Simulation summary

crystal & space group & functional & average interband ε₂ between 800 and 2500 nm \\
\hline
D022 zirconium trialuminide & I4/mmm, tetragonal & r²SCAN & 16 \\
AcPtAl₄Si₂ & P4/mmm, tetragonal & r²SCAN & 23 \\
TiTaSe₄ & P2/m, monoclinic & r2SCAN+rVV10 & 13 \\
Mg₃NbRh₄ & Pmmm, orthorhombic & r²SCAN & 36 \\
Y₂Bi₂O & C2/m, monoclinic & r2SCAN+rVV10 & 10 \\
Pd₁₂Cu₃Al & P4/mmm, tetragonal & r²SCAN & 40 \\
ordered Hf₀.₅Ti₀.₅CuGe₂ & P4mm, tetragonal & r²SCAN & 32 \\
Y₃ZnS₂ & Immm, orthorhombic & r²SCAN & 17 \\
ordered CuIn₀.₅Al₁.₅ & P-4m2, tetragonal & r²SCAN & 14 \\
TaRuSi & P-62m, hexagonal & r²SCAN & 36 \\
La₂Ir₃PtSb₄ & P-4m2, tetragonal & r²SCAN & 26 \\
PtAl₆Si₂ & P-62m, hexagonal & r²SCAN & 40 \\
CaTi2Ir3 & P4/mmm & r²SCAN & 29 \\
LaRhC₂ & Amm2, orthorhombic & r²SCAN & 5.1 \\
BaHfAu₂Ga₂ & P-6m2, hexagonal & r²SCAN & 19 \\
HfCuGa2 & P4/mmm & r²SCAN & 20 \\
ordered Hf₂CuAs₀.₅P₀.₅ & Pm, monoclinic & r²SCAN & 22 \\
LaRhPb & P-62m & r²SCAN & 25 \\
HoIr₃B₂ & P6/mmm, hexagonal & r²SCAN & 31 \\
Sc₆GeTe₅ & C2/m, monoclinic & r²SCAN & 14 \\
Sr₂IrCu & R3m, rhombohedral & r2SCAN+rVV10 & 29 \\
ordered Zr₀.₂₅Ti₀.₇₅Pd₃ & P4/mmm, tetragonal & r²SCAN & 25 \\
CaCuAl6 & P4/mmm & r²SCAN & 33 \\
MnCuAl2 & P4/mmm & r²SCAN & 40 \\